Simulation summary

MoPt2-type WPt2, under biaxial strain of +3% in the (001) plane / DFT (PBEsol) / frequency of the lowest Γ-point optical mode (negative values denote imaginary frequencies) 95.79 cm-1
tetragonal Fe5 W3 [P4/mmm, no. 123], at p = 1.5 GPa / DFT-LDA / cell volume per atom 12.2 Å³/atom
trigonal Hf1 Mo1 N6 Zr4 [P3m1, no. 156] / PET-MAD-S 1.6 (machine-learned potential) / C44 134.6 GPa / polycrystalline Poisson's ratio ν (Hill average) 0.222 / polycrystalline P-wave velocity 7.110 km s⁻¹ / transverse sound velocity v_t of the polycrystalline aggregate 4.250 km s⁻¹ / Debye characteristic temperature from elastic data 619.4 K
tetragonal Pt1 Rh1 Sc1 Sn1 [I-4m2, no. 119] / r2SCAN meta-GGA / density 11.37 g cm⁻³ / nearest-neighbor distance averaged over all atoms 2.836 Å / lattice constant a 4.217 Å / c 7.587 Å / average of the 12 shortest interatomic distances from the Rh site 2.885 Å
cubic Cd4 Se1 Te3 [P-43m, no. 215] / r2SCAN meta-GGA / density 5.631 g cm⁻³ / nearest-neighbor distance averaged over all atoms 2.746 Å / lattice constant a 6.453 Å / average bond length from Te to its 4 closest atoms 2.829 Å / average bond length from Se to its 4 closest atoms 2.696 Å
MgPd2Zn3 [P6/mmm] / DFT-LDA / cell volume per atom 15.1 Å³/atom
cubic Co2 Ge1 Ti1 [Fm-3m, no. 225], under biaxial strain of +1% in the (110) plane / DFT-LDA / DOS within ~0.2 eV of E_F 0.897 states/eV per atom / mean magnitude of the group velocity on the Fermi surface 1.845 10⁵ m/s / spin polarization around the Fermi energy -16.09 % / largest atomic spin magnetic moment 0.726 μB / E(ε) − E(0) 2.424 meV per atom / half-trace of the in-plane stress tensor (compression negative) 3.293 GPa
hexagonal N6 Nb4 Ta1 Ti1 [P-6m2, no. 187] / r²SCAN+SOC / DOS within ~0.4 eV of E_F 0.269 states/eV per atom
BaGa [R-3m] / PET-OMat-S (machine-learned potential) (remark: without LO-TO splitting) / top zone-centre optical mode 194 cm-1
hexagonal S1 Te1 Ti1 [P-6m2, no. 187], at p = 1.5 GPa / rVV10 / cell volume per atom 22.6 Å³/atom
trigonal S2 Se2 W1 Zr1 [P3m1, no. 156], under biaxial strain of +0.8% in the (0001) plane / HSE12s / calculated band gap 0.00 eV
rhombohedral Se1 Te1 Y2 [R3m, no. 160], +1.5% strain applied along the [11-20] axis / PET-OMat-S (machine-learned potential) / cell volume per atom 26.8 Å³/atom
3R-niobium diselenide [R3m, no. 160], -0.5% strain applied along the [11-20] axis / GFN1-xTB (tight binding) (remark: doubtful: it relaxed to a cell whose proportions differ from the given one's by over 8%) / DOS within ~0.2 eV of E_F 1.488 states/eV per atom / mean magnitude of the group velocity on the Fermi surface 1.238 10⁵ m/s / E(ε) − E(0) 0.034 meV per atom / uniaxial stress (tension positive) -0.237 GPa
tetragonal Hf1 In2 Li2 Zn1 [I4mm, no. 107] / DFT (PBEsol) / bulk modulus K 56 GPa
rhombohedral Mo1 S6 Sn2 [R-3, no. 148] / r²SCAN+rVV10 / VRH shear modulus G 25.46 GPa / E_VRH 62.84 GPa / C11 144.0 GPa / C12 37.92 GPa / C13 14.73 GPa / C33 31.22 GPa
Ag2Al2STe2Se [C2] / r2SCAN meta-GGA / Γ-point frequency of the computational cell's topmost phonon branch 402.1 cm-1 / mixing energy relative to Ag2Al2STe3 and Ag2Al2SSe3 in the C2 structure 9.653 meV per atom
trigonal Cr1 F6 Ge1 In1 [P3, no. 143] / rVV10 (remark: doubtful) / reciprocal of the direction-averaged inverse hole effective mass 4.406 mₑ
monoclinic As2 B2 Ga2 P1 Sb1 [P2, no. 3] / optPBE-vdW / ΔE_f 0.07 eV atom⁻¹
trigonal Al1 H1 S1 Si2 [P3m1, no. 156] / rev-vdW-DF2 (remark: doubtful) / reciprocal of the direction-averaged inverse hole effective mass 0.294 mₑ
Hf4ZrTiN4 [P2/m] / DFT (PBEsol) / polycrystalline P-wave velocity 5.786 km s⁻¹ / transverse sound velocity v_t of the polycrystalline aggregate 3.354 km s⁻¹ / Debye characteristic temperature from elastic data 467.7 K
MgZrIrNi [F-43m] / BLYP+SOC / DOS within ~0.2 eV of E_F 0.620 states/eV per atom
rhombohedral Ag3 As2 Fr1 Rb2 [R-3m, no. 166] / MS2 / ΔE_f -0.34 eV atom⁻¹
MgAl [Pmmm] / DFT-LDA / DOS within ~0.4 eV of E_F 0.412 states/eV per atom / intraband plasma frequency ω_p (isotropic average) 9.604 eV / orientation-averaged ρλ product 7.198 10⁻¹⁶ Ω m²
Mg3Te2Se [Immm] / r²SCAN+SOC / ΔE_f -1.11 eV atom⁻¹
cubic Ag3 F1 O4 S1 [P-43m, no. 215], -3% strain applied along the [110] axis / DFT (PBEsol) / frequency of the lowest Γ-point optical mode (negative values denote imaginary frequencies) 23.72 cm-1
Cl [Cmce], at 2 GPa / HSE06+D3 / frequency of the lowest Γ-point optical mode (negative values denote imaginary frequencies) 47.73 cm-1
monoclinic Ge3 Hf1 O8 [Pm, no. 6] / r²SCAN50 / calculated lowest direct band-gap energy E_dir 8.719 eV
monoclinic Al7 Ni1 [C2/m, no. 12] / HISS+SOC / calculated band gap 0.00 eV
CdZn4S3Te2 [R3m], at 4 GPa / GW (G0W0 from r²SCAN) / calculated lowest direct band-gap energy E_dir 1.562 eV
AlB2-type ScB2 [P6/mmm] / DFT (PBEsol) / C13 78.45 GPa / C33 378.3 GPa / C44 196.5 GPa / polycrystalline Poisson's ratio ν (Hill average) 0.122 / polycrystalline P-wave velocity 11.21 km s⁻¹ / transverse sound velocity v_t of the polycrystalline aggregate 7.357 km s⁻¹
rhombohedral Mg4 O3 Te5 [R3, no. 146] / r2SCAN meta-GGA / electron band mass 0.66 mₑ
CdI2-type hafnium disulfide, +3% axial strain along [1-100] at fixed cross-section / rev-vdW-DF2 / calculated band gap 0.97 eV [experiment: unstrained HfS2 (P-3m1): band gap 1.9 eV]